Simulation summary

With r2SCAN ΔSCF on r2SCAN+rVV10 geometries, we obtain for a surface Ga atom (bonded to 3 O, and to O of the adsorbate; 1.2 Å below the adsorbate-free surface's top heavy atom) beside intact adsorbed Si(OEt)4 on amorphous InGaZnO4 with 6.9 OH groups/nm² (coverage 0.86 × 10¹⁴ cm⁻²) (remark: its lab check passed, but had no case like this; one small patch, and a learned potential made the glass; the surface is metastable, as it has a lower form; partly dissociated, with a bond stretched by over 18%; its calibration, in a metal, may not carry over; a bond of the surface opens) a BE(Ga 2p3/2) relative to E_vac of the surface prior to adsorption (single-line experimental calibration) of 1122.23 eV.

With HSE06 ΔSCF on r2SCAN+rVV10 geometries, we obtain for a surface Ga atom (bonded to 3 O, and to O of the adsorbate; 0.1 Å below the adsorbate-free surface's top heavy atom) beside the adsorbed product of the step MoO2Cl2 → MoO2Cl* + Cl* on bare β-Ga2O3(010) (coverage 0.73 per nm²) (remark: its lab check passed, but had no case like this; the surface is metastable, as it has a lower form; its calibration, in a metal, may not carry over; the product may have lower forms) a BE(Ga 2p3/2) relative to E_vac of the surface prior to adsorption (single-line experimental calibration) of 1123.05 eV.

With r2SCAN ΔSCF on r2SCAN+rVV10 geometries, we obtain for (OH + H)/GaN(10-10) (one Ga-OH bond per top Ga, one N-H bond per top N) (remark: its lab check passed, but had no case like this; its calibration, in a metal, may not carry over) a Ga 2p3/2 core ionization energy at an interior site around 6 Å deep (from the vacuum level, calibrated to one experimental peak) of 1122.12 eV.

Calculations on a Ga atom (in C2H6GaO3; bonded to 2 C, and to 2 O of the surface) of the adsorbed product of the step O-GaMe2* + O3 → O-GaMe(CH2-OOOH)* (earlier: GaMe3 binds at O-H and loses Me as CH4) on α-cristobalite SiO2(101) surface with 4.9 single silanol groups per nm² (coverage 0.61 × 10¹⁴ cm⁻²) with HSE06 ΔSCF on r2SCAN+rVV10 geometries (remark: its lab check passed, but had no case like this; its calibration, in a metal, may not carry over; the product may have lower forms) yield a BE(Ga 2p3/2) relative to E_vac of the surface prior to adsorption (single-line experimental calibration) of 1123.39 eV.

With RPBE ΔSCF on r2SCAN+rVV10 geometries, we obtain for a Ga atom (bonded to 3 C, and to 2 Ni of the surface) of intact adsorbed GaMe3 on clean NiSi(010) (Pnma setting, b the shortest axis) (coverage 0.89 × 10¹⁴ cm⁻²) (remark: its lab check passed, but had no case like this; the thin slab distorts; the surface is metastable, as it has a lower form; its calibration, in a metal, may not carry over; at best metastable, as a reacted form is lower) an E_B(Ga 2p3/2) (E_F = 0, calibrated to one experimental line) of 1116.15 eV.

Calculations on a Ga atom (bonded to 2 C, and to 2 Ru and Al of the surface) of intact adsorbed GaEt3 on pristine RuAl (110) facet (coverage 1.00 × 10¹⁴ cm⁻²) with RPBE ΔSCF on r2SCAN+rVV10 geometries (remark: its lab check passed, but had no case like this; partly dissociated, with a bond stretched by over 18%; its calibration, in a metal, may not carry over; at best metastable, as a reacted form is lower) yield an E_B(Ga 2p3/2) (E_F = 0, calibrated to one experimental line) of 1116.13 eV.

Calculations on a Ga atom (bonded to 3 F, and to O of the surface) of intact adsorbed GaF3 on hydroxylated α-Al2O3(0001), with 15.3 bridging OH per nm² (coverage 0.73 per nm²) with r2SCAN ΔSCF on r2SCAN+rVV10 geometries (remark: its lab check passed, but had no case like this; its calibration, in a metal, may not carry over) yield a BE(Ga 2p3/2) relative to E_vac of the surface prior to adsorption (single-line experimental calibration) of 1123.11 eV.

Calculations on a Ga atom (bonded to 3 C, and to Si of the surface) of intact adsorbed GaMe3 on clean Si(100)-p(2×2) with buckled dimers (coverage 0.85 × 10¹⁴ cm⁻²) with HSE06 ΔSCF on r2SCAN+rVV10 geometries (remark: its lab check passed, but had no case like this; its calibration, in a metal, may not carry over; at best metastable, as a reacted form is lower) yield a BE(Ga 2p3/2) relative to E_vac of the surface prior to adsorption (single-line experimental calibration) of 1120.09 eV.

With PBEsol ΔSCF on r2SCAN+rVV10 geometries, we obtain for a Ga atom (in C2H5Ga; bonded to C, and to O and 2 Ir of the surface) of reacted GaEt3 (split into C2H5Ga (on Ir and O), C2H5 (on O) and C2H5 (on Ir)) on Ir(111)-(2×2) with 0.25 ML of O in fcc sites (coverage 0.98 × 10¹⁴ cm⁻²) (remark: its lab check passed, but had no case like this; its calibration, in a metal, may not carry over; other products may be lower) an E_B(Ga 2p3/2) (E_F = 0, calibrated to one experimental line) of 1116.06 eV.